Calculated properties

According to harmonic transition-state theory on RPBE//rev-vdW-DF2, the reaction Ti(CH3)2Cp2* → Ti(CH3)Cp2* + CH3* on Si-terminated C54-TiSi2(111) precovered with 13.2 H per nm² (1.82 nm² cell) (remark: the layer has a lower arrangement that the search missed; the surface itself rearranges; counts from the reactant's rearranged layer; the top may be too high, as its layer is in a higher form than the reactant's; the search may have missed a lower arrangement of the layer; may include a further rebuilding of the surface; any barrier to entering the layer is left out; only an estimate, as no saddle converged; may be too fast, as any rise to the separated fragments isn't counted) has a log10 of the reactive sticking coefficient at 300 °C, neglecting site blocking by the layer of -16.1. According to HSE06, the N-decorated V_O near the interface between amorphous Al<sub>2</sub>O<sub>3</sub> and the (-201) face of β-Ga<sub>2</sub>O<sub>3</sub> (a-Al<sub>2</sub>O<sub>3</sub> side of interface 2, d = 0.7 Å) (remark: one site in one model) has a total spin moment in charge state +5 of 0.00 μ_B, a nearest-neighbour distance of the N atom (N–O), q = +5 of 1.180 Å and an IAO charge of the N atom, charge state +5 of 0.40 e. At the r2SCAN level, a Ga atom (neighbours O at 1.81, 1.84, 1.86 and 1.88 Å; nearest metal Zn at 2.95 Å) in amorphous InGaZnO<sub>4</sub> cooled from the melt at 3 K/ps (defect-free quenched configuration #6) (remark: not checked against measurements; a learned potential made the glass) shows an initial-state Ga 1s core-level shift (CLS) from the mean Ga binding energy in the defect-free film of 0.06 eV. At the r2SCAN level, molybdenum disilicide [P6<sub>2</sub>22] (C40-type structure, fully relaxed shear deformation in the (11-21)[1-100] system) (remark: not checked against measurements; treated as a metal, though r2SCAN gives it a small gap) shows an engineering shear strain at peak shear stress of 21 %.